Simulation summary

crystal & symmetry & case & method & remark & result \\
\hline
hydroxylated monoclinic HfO$_{2}$(001) surface (7.6 bridging OH/nm²) & - & O atom (bonded to C; accepting an H bond from O) of intact adsorbed CO2, areal coverage of 0.95 per square nanometer & r2SCAN ΔSCF on r2SCAN+rVV10 geometries & its lab check passed, but had no case like this; a bond of the surface opens & core-level O 1s binding energy (from the vacuum level of the adsorbate-free surface, calibrated to one measured line) 536.29 eV; core-level O 1s binding-energy shift (relative to the substrate's own line) 0.99 eV; initial-state part of the O 1s shift (relative to the substrate's own line) -0.43 eV; final-state (screening) part of the O 1s shift (relative to the substrate's own line) 1.42 eV \\
zirconium diboride & P6/mmm, no. 191 & Zn diffusion by exchange with a vacancy, on the Zr sublattice, in a pair with one Zr vacancy & r²SCAN & this method missed its lab check; may not be converged with the cell's size & activation energy of diffusion at a fixed vacancy concentration 4.57 eV \\